DFT results

r2SCAN+rVV10 predicts that Rb3Ge2Br5Cl2 [I4/mmm] has an electron DOS mass m_de of 0.87 m_e, an effective density of states in the conduction band at 300 K of 2e+19 per cm³, an energy separation between the two lowest conduction bands of 0.00 eV, an effective mass of a hole (m*_h) of 0.13 m_e, an effective hole mass for density of states calculations of 0.40 m_e and an effective density of states for holes at T = 300 K of 6.4e+18 per cm³.

r2SCAN+rVV10 gives C5H9N2O8Y [C2221] an electron DOS mass m_de of 9.4 m_e, an effective density of states in the conduction band at 300 K of 7.3e+20 per cm³, an energy separation between the two lowest conduction bands of 0.00 eV, an effective mass of a hole (m*_h) of 6.9 m_e, an effective hole mass for density of states calculations of 7.5 m_e and an effective density of states for holes at T = 300 K of 5.2e+20 per cm³.

r2SCAN+rVV10 predicts that RbIBr [I4/mmm] has an electron DOS mass m_de of 1.3 m_e, an effective density of states in the conduction band at 300 K of 3.6e+19 per cm³, an energy separation between the two lowest conduction bands of 2.21 eV, an effective mass of a hole (m*_h) of 2.1 m_e, an effective hole mass for density of states calculations of 7.0 m_e and an effective density of states for holes at T = 300 K of 4.6e+20 per cm³.

r²SCAN gives Cd2(SO4)(OH)2 [C2/c] an electron DOS mass m_de of 0.43 m_e, an effective density of states in the conduction band at 300 K of 7e+18 per cm³, an energy separation between the two lowest conduction bands of 2.97 eV, an effective mass of a hole (m*_h) of 1.8 m_e, an effective hole mass for density of states calculations of 2.8 m_e and an effective density of states for holes at T = 300 K of 1.2e+20 per cm³.

r2SCAN+U gives Ba5V5O14 [C2] an electron DOS mass m_de of 4.9 m_e, an effective density of states in the conduction band at 300 K of 2.7e+20 per cm³, an energy separation to the next conduction band of the same spin of 0.19 eV, an absolute energy difference between the majority- and minority-spin conduction band edges of 0.42 eV, an effective mass of a hole (m*_h) of 2.9 m_e and an effective hole mass for density of states calculations of 2.1 m_e.

r2SCAN+rVV10 predicts that C22H26O6S [Amm2] has an electron DOS mass m_de of 4.6 m_e, an effective density of states in the conduction band at 300 K of 2.5e+20 per cm³, an energy separation between the two lowest conduction bands of 0.62 eV, an effective mass of a hole (m*_h) of 4.8 m_e, an effective hole mass for density of states calculations of 7.1 m_e and an effective density of states for holes at T = 300 K of 4.8e+20 per cm³.

r²SCAN predicts that LiMgHgF6 [C2/c] has an electron DOS mass m_de of 16 m_e, an effective density of states in the conduction band at 300 K of 1.6e+21 per cm³, an energy separation to the next conduction band of the same spin of 0.00 eV, an effective mass of a hole (m*_h) of 4.7 m_e, an effective hole mass for density of states calculations of 9.1 m_e and an effective density of states for holes at T = 300 K of 6.9e+20 per cm³.

r2SCAN+U predicts that KUO2(CO3) [P63/mmc] has an electron DOS mass m_de of 43 m_e, an effective density of states in the conduction band at 300 K of 7e+21 per cm³, an energy separation to the next conduction band of the same spin of 0.00 eV, an effective hole mass for density of states calculations of 34 m_e, an effective density of states for holes at T = 300 K of 4.9e+21 per cm³ and a VB1–VB2 splitting in the spin channel of the VBM of 0.00 eV.

r²SCAN gives SrBeGe2O6 [C2/c] an electron DOS mass m_de of 0.47 m_e, an effective density of states in the conduction band at 300 K of 8.1e+18 per cm³, an energy separation between the two lowest conduction bands of 1.31 eV, an effective mass of a hole (m*_h) of 5.4 m_e, an effective hole mass for density of states calculations of 7.4 m_e and an effective density of states for holes at T = 300 K of 5.1e+20 per cm³.

r2SCAN+rVV10 gives Cs3CeY2Te6 [C2/m] an electron DOS mass m_de of 2.7 m_e, an effective density of states in the conduction band at 300 K of 1.1e+20 per cm³, an energy separation to the next conduction band of the same spin of 0.00 eV, an absolute energy difference between the majority- and minority-spin conduction band edges of 0.05 eV, an effective hole mass for density of states calculations of 18 m_e and an effective density of states for holes at T = 300 K of 1.9e+21 per cm³.

r2SCAN+rVV10 predicts that Cs3KCdCl6 [R-3c] has an electron DOS mass m_de of 0.53 m_e, an effective density of states in the conduction band at 300 K of 9.6e+18 per cm³, an energy separation between the two lowest conduction bands of 0.64 eV, an effective mass of a hole (m*_h) of 11 m_e, an effective hole mass for density of states calculations of 15 m_e and an effective density of states for holes at T = 300 K of 1.5e+21 per cm³.

r2SCAN+U gives Ba2NiRhO6 [Fm-3m] an electron DOS mass m_de of 10 m_e, an effective density of states in the conduction band at 300 K of 8.3e+20 per cm³, an energy separation to the next conduction band of the same spin of 0.00 eV, an effective mass of a hole (m*_h) of 2.3 m_e, an effective hole mass for density of states calculations of 3.0 m_e and an effective density of states for holes at T = 300 K of 1.3e+20 per cm³.

r2SCAN+rVV10 predicts that CsNaCdSe2 [I-4m2] has an electron DOS mass m_de of 0.22 m_e, an effective density of states in the conduction band at 300 K of 2.7e+18 per cm³, an energy separation between the two lowest conduction bands of 1.73 eV, an effective mass of a hole (m*_h) of 1.1 m_e, an effective hole mass for density of states calculations of 1.6 m_e and an effective density of states for holes at T = 300 K of 5.2e+19 per cm³.

r2SCAN+rVV10 predicts that Ba5InSe6 [C2/m] has an electron DOS mass m_de of 4.4 m_e, an effective density of states in the conduction band at 300 K of 2.3e+20 per cm³, an energy separation to the next conduction band of the same spin of 1.02 eV, an effective mass of a hole (m*_h) of 9.5 m_e, an effective hole mass for density of states calculations of 11 m_e and an effective density of states for holes at T = 300 K of 9.3e+20 per cm³.

r2SCAN+U+rVV10 predicts that SnV3Cl8 [R-3m] has an electron DOS mass m_de of 5.2 m_e, an effective density of states in the conduction band at 300 K of 3e+20 per cm³, an energy separation to the next conduction band of the same spin of 0.01 eV, an effective mass of a hole (m*_h) of 5.8 m_e, an effective hole mass for density of states calculations of 5.3 m_e and an effective density of states for holes at T = 300 K of 3.1e+20 per cm³.

r²SCAN predicts that ordered Na0.5Li0.5VO3 [C2/c] has an electron DOS mass m_de of 6.4 m_e, an effective density of states in the conduction band at 300 K of 4.1e+20 per cm³, an energy separation between the two lowest conduction bands of 0.05 eV, an effective mass of a hole (m*_h) of 12 m_e, an effective hole mass for density of states calculations of 17 m_e and an effective density of states for holes at T = 300 K of 1.7e+21 per cm³.